Computed values

MgTiTeO₆ in No. 163
functional: r2SCAN shifted to the HSE06 gap
refractive index in the long-wavelength limit: 2.01
optical permittivity ε_opt: 4.02
refractive index at 589 nm: 2.06
optical birefringence (λ → ∞): 0.164
Δn at 589 nm: 0.179
Abbe number V_d: 28

Ba3Rh(CN)3 in P63/m
functional: r2SCAN shifted to the HSE06 gap
refractive index in the long-wavelength limit: 2.60
optical permittivity ε_opt: 6.78
refractive index at 589 nm: 4.09
optical birefringence (λ → ∞): 0.476
Δn at 589 nm: 1.535
threshold energy for direct absorption of 1 per micrometer: 1.86 eV

Lu(SeO₃)F in No. 14
functional: r2SCAN shifted to the HSE06 gap
refractive index in the long-wavelength limit: 1.88
optical permittivity ε_opt: 3.52
refractive index at 589 nm: 1.90
optical birefringence (λ → ∞): 0.153
Δn at 589 nm: 0.161
Abbe number V_d: 45

Rb₂KLuI₆ in No. 225
functional: r2SCAN+rVV10 shifted to the HSE06 gap
refractive index in the long-wavelength limit: 1.83
optical permittivity ε_opt: 3.34
refractive index at 589 nm: 1.89
Abbe number V_d: 20
threshold energy for direct absorption of 1 per micrometer: 4.60 eV
calculated absorption onset relative to the band gap: 0.24 eV

Ca₁₂Be₁₇O₂₉ in No. 216
functional: r2SCAN shifted to the HSE06 gap
refractive index in the long-wavelength limit: 1.65
optical permittivity ε_opt: 2.71
refractive index at 589 nm: 1.66
Abbe number V_d: 60
threshold energy for direct absorption of 1 per micrometer: 5.83 eV
calculated absorption onset relative to the band gap: 0.78 eV

NaLi2Sb in Fm-3m
functional: r2SCAN shifted to the HSE06 gap
refractive index in the long-wavelength limit: 2.85
optical permittivity ε_opt: 8.15
refractive index at 589 nm: 3.32
threshold energy for direct absorption of 1 per micrometer: 2.45 eV
calculated absorption onset relative to the band gap: 1.23 eV
threshold energy for direct absorption of 10 per micrometer: 2.95 eV

Tl2PbGeCl6 in C2/m
functional: r2SCAN+rVV10 shifted to the HSE06 gap
refractive index in the long-wavelength limit: 2.16
optical permittivity ε_opt: 4.68
refractive index at 589 nm: 2.30
optical birefringence (λ → ∞): 0.052
Δn at 589 nm: 0.067
threshold energy for direct absorption of 1 per micrometer: 2.70 eV

Cd₃(BO₃)(PO₄) in No. 33
functional: r2SCAN shifted to the HSE06 gap
refractive index in the long-wavelength limit: 1.77
optical permittivity ε_opt: 3.13
refractive index at 589 nm: 1.79
optical birefringence (λ → ∞): 0.039
Δn at 589 nm: 0.043
Abbe number V_d: 48

Bi2AuNpO8 in P-1
functional: r2SCAN shifted to the HSE06 gap
refractive index in the long-wavelength limit: 2.36
optical permittivity ε_opt: 5.58
refractive index at 589 nm: 2.49
optical birefringence (λ → ∞): 0.400
Δn at 589 nm: 0.461
threshold energy for direct absorption of 1 per micrometer: 2.54 eV

Li₂ScInCl₆ in No. 148
functional: r2SCAN+rVV10 shifted to the HSE06 gap
refractive index in the long-wavelength limit: 1.81
optical permittivity ε_opt: 3.26
refractive index at 589 nm: 1.86
optical birefringence (λ → ∞): 0.047
Δn at 589 nm: 0.056
Abbe number V_d: 22

CsLaSiO₄ in No. 11
functional: r2SCAN shifted to the HSE06 gap
refractive index in the long-wavelength limit: 1.71
optical permittivity ε_opt: 2.92
refractive index at 589 nm: 1.73
optical birefringence (λ → ∞): 0.041
Δn at 589 nm: 0.044
Abbe number V_d: 52

LaBiO2Br2 in P4mm
functional: r2SCAN shifted to the HSE06 gap with spin–orbit coupling
refractive index in the long-wavelength limit: 2.33
optical permittivity ε_opt: 5.44
refractive index at 589 nm: 2.46
optical birefringence (λ → ∞): 0.141
Δn at 589 nm: 0.169
Abbe number V_d: 13

RbUMoO₆ in No. 74
functional: r2SCAN+U shifted to the HSE06 gap
refractive index in the long-wavelength limit: 2.38
optical permittivity ε_opt: 5.65
refractive index at 589 nm: 2.62
optical birefringence (λ → ∞): 0.178
Δn at 589 nm: 0.427
threshold energy for direct absorption of 1 per micrometer: 1.09 eV

C₂₆H₃₆N₂O₄ in No. 2
functional: r2SCAN+rVV10 shifted to the HSE06 gap
refractive index in the long-wavelength limit: 1.74
optical permittivity ε_opt: 3.04
refractive index at 589 nm: 1.80
optical birefringence (λ → ∞): 0.345
Δn at 589 nm: 0.409
Abbe number V_d: 17

Rb₃Tl₃CdBr₈ in No. 166
functional: r2SCAN+rVV10 shifted to the HSE06 gap
refractive index in the long-wavelength limit: 1.83
optical permittivity ε_opt: 3.34
refractive index at 589 nm: 1.88
optical birefringence (λ → ∞): 0.024
Δn at 589 nm: 0.029
Abbe number V_d: 22

ZnMoF₆ in No. 12
functional: r2SCAN+U+rVV10 shifted to the HSE06 gap
refractive index in the long-wavelength limit: 1.64
optical permittivity ε_opt: 2.67
refractive index at 589 nm: 1.66
optical birefringence (λ → ∞): 0.094
Δn at 589 nm: 0.100
threshold energy for direct absorption of 1 per micrometer: 2.76 eV

Cs₂KCrH₆ in No. 225
functional: r2SCAN shifted to the HSE06 gap
refractive index in the long-wavelength limit: 1.74
optical permittivity ε_opt: 3.03
refractive index at 589 nm: 1.78
Abbe number V_d: 30
threshold energy for direct absorption of 1 per micrometer: 5.36 eV
calculated absorption onset relative to the band gap: 0.54 eV

Ag3AsS4 in Pmn21
functional: r2SCAN shifted to the HSE06 gap
refractive index in the long-wavelength limit: 2.63
optical permittivity ε_opt: 6.93
refractive index at 589 nm: 2.96
optical birefringence (λ → ∞): 0.047
Δn at 589 nm: 0.112
threshold energy for direct absorption of 1 per micrometer: 1.67 eV

Rb₂CdNiF₆ in No. 225
functional: r2SCAN+U shifted to the HSE06 gap
refractive index in the long-wavelength limit: 1.53
optical permittivity ε_opt: 2.33
refractive index at 589 nm: 1.54
Abbe number V_d: 74
threshold energy for direct absorption of 1 per micrometer: 6.21 eV
calculated absorption onset relative to the band gap: 0.75 eV

Na₃CeNp₂Se₆ in No. 12
functional: r2SCAN+rVV10 shifted to the HSE06 gap
refractive index in the long-wavelength limit: 2.42
optical permittivity ε_opt: 5.86
refractive index at 589 nm: 2.85
optical birefringence (λ → ∞): 0.325
Δn at 589 nm: 0.876
threshold energy for direct absorption of 1 per micrometer: 2.11 eV

GdDyCCl2 in P3m1
functional: r2SCAN+rVV10 shifted to the HSE06 gap
refractive index in the long-wavelength limit: 2.64
optical permittivity ε_opt: 6.99
refractive index at 589 nm: 2.43
optical birefringence (λ → ∞): 0.413
Δn at 589 nm: 0.150
threshold energy for direct absorption of 1 per micrometer: 1.31 eV

Na₃Tl₃CoF₈ in No. 166
functional: r2SCAN+U shifted to the HSE06 gap
refractive index in the long-wavelength limit: 1.81
optical permittivity ε_opt: 3.26
refractive index at 589 nm: 1.89
optical birefringence (λ → ∞): 0.135
Δn at 589 nm: 0.201
threshold energy for direct absorption of 1 per micrometer: 3.24 eV

C₄H₇AsO₂S₂ in No. 43
functional: r2SCAN+rVV10 shifted to the HSE06 gap
refractive index in the long-wavelength limit: 1.94
optical permittivity ε_opt: 3.78
refractive index at 589 nm: 2.00
optical birefringence (λ → ∞): 0.101
Δn at 589 nm: 0.125
Abbe number V_d: 25

C₄H₆ClLiO₆ in No. 2
functional: r2SCAN+rVV10 shifted to the HSE06 gap
refractive index in the long-wavelength limit: 1.56
optical permittivity ε_opt: 2.43
refractive index at 589 nm: 1.57
optical birefringence (λ → ∞): 0.084
Δn at 589 nm: 0.088
Abbe number V_d: 73